DFT results

According to DFT (r2SCAN), a neutral Sc self-interstitial (Scᵢ) in ScAsTe (P4/nmm) (24-site supercell) has a near-Fermi-level density of states (DOS, window half-width ≈ 0.4 eV) of 0.154 states/eV per atom.
At the DFT (r2SCAN) level, a substitutional Pd impurity at the Cu site (PdCu) in 3R-copper(I) aluminate (1/16 substitution) shows a total spin magnetic moment of the cell of 1 Bohr magnetons and a largest single-site spin moment (m_max) of 0.328 Bohr magnetons.
At the hybrid DFT (HSE06) level, the Co₃Ni₂Ag(11-20) surface (P-6m2) (film 6.4 angstroms in thickness) shows a calculated band gap Eg of 0.00 eV.
According to hybrid DFT (HSE06), the Y₂OS₂(001) surface (P2₁/c) (film 6.7 angstroms in thickness) has an ionisation energy of 6.63 eV.
At the hybrid DFT (HSE06) level, a substitutional Ca impurity at the Mg site (CaMg) (next to 2 Ag, 6 Au and 6 Mg) in Mg₃Au₂Ag₂ (C2/m) (1/12 substitution) shows a near-Fermi-level density of states (DOS, window half-width ≈ 0.4 eV) of 0.250 states/eV per atom.
According to DFT (r2SCAN), a neutral Pd-on-Sc antisite in ScPd4CuGa2 (P4/mmm) (32-atom cell) has a near-Fermi-level density of states (DOS, window half-width ≈ 0.4 eV) of 0.442 states/eV per atom.
At the DFT-PBEsol level, a substitutional Ga impurity at the Al site (GaAl) (site 2 of 2) in Sr₃LaTaAl₃O₁₂ (Amm2) (1/6 substitution) shows a substitution energy of 3.17 eV.
At the rev-vdW-DF2 level, a (001) film of Sc3Ir2Ga4 (about 14 Å thick (on the ordered crystal's own axes), with Zn for the outermost Ga) shows a near-Fermi-level density of states (DOS, window half-width ≈ 0.2 eV) of 0.662 states/eV per atom.
At the DFT (r2SCAN) level, a neutral N vacancy (site 2 of 3) in Hf2Mo4CN5 (C2) (36-atom cell, from the pure elements) shows a formation enthalpy of 2.87 eV.
At the DFT (r2SCAN) level, a neutral Cs vacancy in CsNaHgTe2 (C2/m) (30-atom cell) shows a mean outward displacement of first-shell atoms from the defect site of 0.032 Å and a largest displacement of a host atom of 0.137 Å.
At the DFT-PBEsol level, a substitutional Nb impurity at the vanadium site (Nb_V) in V₂MoCo (Fm-3m) (1/16 substitution) shows a near-Fermi-level density of states (DOS, window half-width ≈ 0.4 eV) of 1.059 states/eV per atom, a degree of spin polarisation around EF of 23.69 %, a total spin magnetic moment of the cell of 6.998 Bohr magnetons and a largest single-site spin moment (m_max) of 0.734 Bohr magnetons.
At the PET-MAD-S 1.6 (machine-learned potential) level, La₆PS₅ (C2/m) shows a V/N of 25.8 A^3/atom.